Calculated properties

| Compound | Symmetry | System | Method | Remark | Work function φ [eV] |
|---|---|---|---|---|---|
| (100)-oriented Au4InSrZn surface | I-4m2, No. 119 | 3.5-Å-thick slab | r2SCAN | doubtful | 4.86 |
| (0001)-oriented AlCo2Ge2 surface | P-3m1, No. 164 | 14.1-Å-thick slab | LDA | - | 4.96 |
| Au5In2Sb2 | P-3m1 | (11-20) surface, 8.2 Å film | r2SCAN+rVV10 | doubtful: the cells may differ in a second way, such as a distortion that only some of them made, so their differences needn't come from the stated change | 4.38 |
| (100)-oriented AsTaTe surface | Immm, No. 71 | 7.1-Å-thick slab | MGGAC | - | 5.19 |
| (110)-oriented Co3Cu surface | P4/mmm, No. 123 | 7.0-Å-thick slab | HSE06 | doubtful: the cells may be in different spin or electronic states, so their differences needn't come from the stated change | 4.09 |
| Mn2Zn5 | - | (001) surface slab, approximately 10 Å in thickness, {11-23}-oriented with respect to the parent hexagonal axes | PBEsol | not the ground state | 4.05 |
| (100)-oriented CoPt3 surface | I4/mmm, No. 139 | 7.6-Å-thick slab | r2SCAN+rVV10 | - | 5.33 |
| Rb3NiO2 | - | (100) film, about 9 Å thick | optB88-vdW | - | 1.09 |
| (100)-oriented Al2SiZr surface | I4/mmm, No. 139 | 5.7-Å-thick slab | r2SCAN | - | 4.54 |
| (100)-oriented InPdZr6 surface | I4/mmm, No. 139 | 11.0-Å-thick slab | HSE12s | - | 3.78 |
| (100)-oriented CHf2N surface | P4/nmm, No. 129 | 8.0-Å-thick slab | HSE06 | - | 2.90 |
| (110)-oriented Mg3Ni4Ti surface | P4/mmm, No. 123 | 10.5-Å-thick slab | r2SCAN | - | 4.05 |
| AsMnMo | - | (110) surface slab, ~8 Å thick, indexed on the ordered crystal's axes, outermost Mn replaced by Ti | HSE12s | doubtful: this k-mesh is coarse for a metal | 3.57 |
| (010)-oriented AgPdSc surface | Cmcm, No. 63 | 13.7-Å-thick slab | HSE06 | - | 4.09 |
| L12 TiAl3 | Pm-3m | (111) surface, 9.1 Å film | HSE06 | doubtful | 4.39 |
| (100)-oriented Al2Ni2Sc surface | P4/nmm, No. 129 | 3.8-Å-thick slab | r2SCAN+rVV10 | - | 4.03 |